Simulation summary

HSE06 on r2SCAN geometries predicts that an O atom (bonded to 2 In and 2 Zn; 3.74 Å from the defect) at interstitial H (charge +1; as a hydroxyl; nearest metals Zn at 2.4 Å, Ga at 2.6 Å, Ga at 2.6 Å, In at 3.1 Å and Zn at 3.2 Å) in amorphous InGaZnO4 of low density (5.53 g/cm³) (remark: such values missed their lab check; a learned potential made the glass; the sign means little, as η is near 1) has a quadrupole coupling C_Q of ¹⁷O of 1.55 MHz.
r2SCAN+rVV10 gives Y/Nb co-substituted ZrO₂ (monoclinic, P21/c) with cation fractions of 6.25% and 6.25%, respectively (in-plane lattice fixed to the polar phase's (001) plane at +2% biaxial strain, most stable orientation of this phase, one Zr₂₈Y₂Nb₂O₆₄ special quasirandom structure) a density of 5.778 g/cm³ and an effective polar phonon frequency of 342 cm-1.
DFT (r2SCAN) gives an O atom (bonded to 1 Ga and 2 Zn; to 1 In, 1 Ga and 2 Zn without the defect; 3.68 Å from the defect) at interstitial H (charge +1; as a hydroxyl; nearest metals Zn at 2.3 Å, Zn at 2.4 Å, Zn at 2.8 Å, In at 2.9 Å and Zn at 2.9 Å) in In-Ga-Zn oxide (amorphous, 4:2:3 metal atomic ratio) (remark: not checked against measurements; a learned potential made the glass; without the cell's charged background, about 0.2 eV higher per unit of positive charge; with the core hole its sign may differ) an initial-state O 1s binding-energy shift (relative to its element's mean in the defect-free film) of 0.34 eV and an initial-state O 1s binding-energy shift (relative to the same atom without the defect) of 0.43 eV.
r2SCAN+rVV10 gives a full inhibitor layer of butanethiol (bound by BuSH + NH2* → C4H9S* + NH3) on amorphous Si₂N₂O (1.7 NH₂/nm², 3.4 OH/nm², 3.4 NH/nm²) (1.18 nm² periodic slab, molecular surface concentration 1.7 nm⁻²) (remark: another form might fill its gaps; one patch of a glass that a learned potential made; the slab has a lower form; this layer may not form) a highest occupied level of the slab (relative to vacuum) of -5.93 eV and a lowest unoccupied level of the slab (relative to vacuum) of -1.45 eV.
HSE06-D3(BJ)//r2SCAN+rVV10 gives the reaction [CH3O3S]* + Hf(NMe2)4 → NMe2* + [CH3O3S]Hf(NMe2)3 (Hf(NMe2)4 = tetrakis(dimethylamido)hafnium) at a full inhibitor layer of methanesulfonic acid (bound by MeSO3H + OH* → CH3SO3* + H2O; 3.4 per nm²), less one molecule per cell, on OH-terminated amorphous SiO₂ (4.1 OH nm⁻²) (in-plane cell area 1.45 nm²) (remark: not checked against measurements; a higher saddle may lie on the way; an unconfirmed saddle; one patch of a glass that a learned potential made; the slab has a lower form) a transition-state energy (relative to the separated reactants) of -0.45 eV and an activation barrier (from the adsorbed state) of 0.38 eV.
HSE06 on r2SCAN geometries gives an O atom (neighbours Ga at 1.89 Å (which has 3 O), Zn at 1.95 Å (4 O), Zn at 1.98 Å (3 O), Zn at 2.24 Å (5 O); 2.9 Å from the defect) at an O vacancy (charge +1; the missing O was bonded to 2 Ga and 2 Zn; nearest metals Ga at 1.8 Å, Zn at 2.2 Å, Zn at 2.4 Å, Ga at 3.0 Å and Zn at 3.1 Å) in amorphous In-Ga-Zn oxide (In:Ga:Zn = 1:3:6) (remark: not checked against measurements; a learned potential made the glass; it may ionize in a larger cell; this form is never the stable one in HSE06) an isotropic ¹⁷O hyperfine coupling of -89.0 MHz, a principal ¹⁷O hyperfine value (smallest in size) of -75.0 MHz, a principal ¹⁷O hyperfine value (middle in size) of -76.0 MHz and a principal ¹⁷O hyperfine value (largest in size) of -116 MHz.
DFT (r2SCAN) gives interstitial H in W in Pm-3n (most stable site, H next to 4 W) (remark: rough, from a coarse k-mesh) a relaxation volume of 2.2 Å³.
rev-vdW-DF2 predicts that inward diffusion of N at the Pt(111) surface (the most weakly bound atom of an adsorbed layer of 4.2 N atoms/nm² (2 per cell), with the others left on the surface, from its most stable site on the surface to that up to 2.15 Å deep) (remark: not checked against measurements; metastable, as a structure with two adatoms bonded lies lower) has an overall barrier (without zero-point energy) of 0.88 eV, a zero-point correction to the barrier of 0 eV and a rate prefactor (300 °C) of 5.9e+12 s⁻¹.
ωB97M-V//ωB97X-D3(BJ) gives the EI fragmentation IrF₃(NH₂) + e⁻ → [NH₂]⁺ + IrF₃ + 2e⁻ (gas phase) (remark: not checked against measurements) a thermochemical threshold energy at 0 K of 14.14 eV.
RPBE-D3//r2SCAN+rVV10 gives Al(CH3)2Cl on mono-H-terminated Si(100)-2×1 (one H per dimer atom) (non-dissociative adsorption, θ = 0.85 nm⁻²) (remark: not checked against measurements; counts from the monomer, though the vapour can be largely dimers) an adsorption energy (negative if bound) of -0.50 eV.
BEEF-vdW on rescaled rev-vdW-DF2 geometries gives Zn in place of one Nb atom 0.7 Å below the Si-terminated NbSi2(10-12) surface (remark: the same calculation in rev-vdW-DF2 missed its lab check on pure metals) a substitution energy (Zn taken from solid Zn, Nb returned to solid Nb) of 1.61 eV and a segregation energy (from the like site 4.1 Å deep, negative if this site is favored) of -2.09 eV.
B2GP-PLYP-D3(BJ)//ωB97X-D3(BJ) predicts that the gas-phase dissociative electron attachment e⁻ + HfCp2F2 → HfCpF2 + Cp⁻ (remark: not checked against measurements) has a thermochemical threshold energy at 0 K of 2.31 eV.
r2SCAN+rVV10 gives AlCl₃ bound to hydroxylated bixbyite-phase Y₂O₃(111), areal density of bridging OH 3.1/nm² (non-dissociative adsorption, θ = 0.52 nm⁻²) a net Bader charge on the adsorbate of -0.03 e and a vacuum level shift on adsorption of 0.80 eV.
transition-state theory on rev-vdW-DF2//r2SCAN+rVV10 gives the reaction Cl* + SiMe3* → SiMe3Cl (ligand's removal by a reducing agent's fragment; following SiMe3Cl → SiMe3* + Cl*; the grafted Si is bonded to three Co of the surface) on uncovered Co(0001) surface (in-plane supercell area 0.84 nm²) (remark: not checked against measurements; the products lie above the transition state) a log10 of the rate constant of crossing the barrier in s⁻¹ (100 °C) of -6.9, a log10 of the rate constant of crossing the barrier in s⁻¹ (200 °C) of -2.8, a log10 of the rate constant of crossing the barrier in s⁻¹ (300 °C) of -0.1 and a log10 of the rate constant of crossing the barrier in s⁻¹ (400 °C) of 1.8.
DFT (PBEsol) predicts that substitutional Zn on the Ga site (ZnGa) in β-Ga₂O₃ (tetrahedrally coordinated Ga site, charge state -1) has an on-site force constant of Zn (softest direction) of 10.4 eV/Å², an on-site force constant of Zn (intermediate direction) of 13.6 eV/Å² and an on-site force constant of Zn (stiffest direction) of 15.1 eV/Å².
CCSD(T)//ωB97X-D3(BJ) gives the gas-phase DEA reaction HSCH₂CH₂SH + e⁻ → HSCHCH₂SH + H⁻ (parent molecule: 1,2-ethanedithiol) (remark: not checked against measurements) a thermochemical threshold energy at 0 K of 3.23 eV.
DFT (r2SCAN) predicts that an O atom (bonded to 4 Zn; 3.16 Å from the defect) at an O vacancy holding one H (charge +1; as H on metal; the missing O was bonded to 1 Ga and 2 Zn; nearest metals Ga at 1.7 Å, Zn at 1.9 Å, Zn at 2.9 Å, Ga at 3.4 Å and Zn at 3.4 Å) in amorphous In-Ga-Zn oxide (In:Ga:Zn = 1:1:4) (remark: such values missed their lab check; a learned potential made the glass) has a quadrupole coupling C_Q of ¹⁷O of 1.55 MHz and a field-gradient asymmetry η of 0.06.
PBEsol ΔSCF on HSE06 geometries predicts that an Al atom (bonded to 5 O at 1.83 to 1.95 Å; 1.6 Å from the defect's centre; 0.1 Å into the amorphous ZrO2 from the interface) at an O vacancy (charge +2; 1.7 Å into the amorphous ZrO2 from the interface) in a stack of non-crystalline ZrO₂ layer over a non-crystalline Al₂O₃ underlayer (remark: atoms' shifts narrowly missed their lab check; one small model of the interface; includes a wider rearrangement of the stack; the frozen core made Al's shifts 12% off in test molecules; includes this model's interface dipole) has a core-level Al 2p binding-energy shift (relative to the mean line inside the amorphous Al2O3 without the defect) of 0.66 eV, an initial-state part of the Al 2p shift (relative to the mean line inside the amorphous Al2O3 without the defect) of 0.97 eV and a final-state (screening) part of the Al 2p shift (relative to the mean line inside the amorphous Al2O3 without the defect) of -0.31 eV.
ωB97M-V/SMD//B3LYP-D4 predicts that the aqueous cleavage of the Si-O bond of Si(CH3)-O at a corner of the cage Si4O6, whose other corners bear H (a cluster model of a low-k organosilicate) by HF with H3O⁺ (microsolvated by 3 additional H2O, c(preassociated etchant) = 1 mol/L, associative path) (remark: this method missed its lab check) has a gas-phase electronic part of the Gibbs energy barrier at 25 °C of 87.2 kJ/mol, a continuum solvation part of the Gibbs energy barrier at 25 °C of -77.5 kJ/mol, a zero-point part of the Gibbs energy barrier at 25 °C of 9.4 kJ/mol, a thermal enthalpy part of the Gibbs energy barrier at 25 °C of 0.5 kJ/mol and an entropic (-TΔS) part of the Gibbs energy barrier at 25 °C of 55.3 kJ/mol.
HSE06 on r2SCAN geometries predicts that an In atom (neighbours O at 2.13, 2.16, 2.18 and 2.24 Å; nearest metal Zn at 3.23 Å; 1.96 Å from the defect) with the most spin in its sphere at an O vacancy (charge +1; the missing O was bonded to 2 In and 2 Zn; nearest metals Zn at 1.9 Å, In at 2.0 Å, In at 2.5 Å, Zn at 3.0 Å and Ga at 3.4 Å) in In-Ga-Zn oxide (amorphous, 1:1:2 metal atomic ratio) (remark: not checked against measurements; a learned potential made the glass; this method's Ga and In couplings were 30 to 70% too small in two measured radicals; the isotropic part lacks core polarization; this form is never the stable one in HSE06) has an isotropic ¹¹⁵In hyperfine coupling of 3277 MHz, a principal ¹¹⁵In hyperfine value (smallest in size) of 3191 MHz, a principal ¹¹⁵In hyperfine value (middle in size) of 3194 MHz and a principal ¹¹⁵In hyperfine value (largest in size) of 3446 MHz.
rev-vdW-DF2 on r2SCAN+rVV10 geometries gives the reaction Si-O + H2O → Si-OH + H-O of one molecule with one Si-O bond in a-SiO₂ with OH:Si = 1:6 (Si₃₆O₇₅H₆ cell) (one representative site, d(Si–O) = 1.62 Å, ∠Si–O–Si = 131°, attacked Si bound to 4 O, leaving O to 2 Si) (remark: the same calculation in r2SCAN+rVV10 missed its lab check on reaction energies; the glass is a bond-switching model) a reaction energy (from the free gas and the empty glass, negative if favourable) of 0.42 eV.
ωB97M-V//ωB97X-D3(BJ) predicts that the product complex of the gas-phase reaction Hf(CH3O)3Cp + Si(OH)2(OSiH3)2 → Hf(OSi(OH)(OSiH3)2)(CH3O)2Cp + CH3OH (singlet; second reactant: a molecular model of a geminal silanol; surface modeled: silica) (remark: not checked against measurements) has an enthalpy at 298 K relative to the separated reactants of -91.0 kJ/mol.
DFT (PBEsol) predicts that monoclinic (P21/c) ZrO2 with Al on 6.25% of the cation sites and W on 3.12% of the cation sites (stress-free, one quasi-random Zr29Al2WO64 cell) (remark: not checked against measurements) has a calculated band gap (counting any defect levels) of 2.5 eV.
transition-state theory on HSE06-D3(BJ)//r2SCAN+rVV10 predicts that the reaction O-H* + Hf(NEtMe)4 → O-Hf(NEtMe)3* + HNEtMe (Hf(NEtMe)4 = tetrakis(ethylmethylamido)hafnium) at a full inhibitor layer of acetylacetone (enol) (bound by Hacac + OH* → C5H7O2* + H2O; 3.3 per nm²) on OH-terminated amorphous HfO₂ (6.7 OH nm⁻²) (1.19 nm² periodic slab, gas held at 10 Pa) (remark: not checked against measurements; a surface atom is drawn up, over an unknown barrier; an unconfirmed saddle; crowded by its periodic images; one patch of a glass that a learned potential made; with estimated vibrations) has a Arrhenius activation energy of the reaction from the adsorbed state (250 °C) of 2.07 eV and a log10 of the rate constant of the reaction from the adsorbed state in s⁻¹ (250 °C) of -10.5.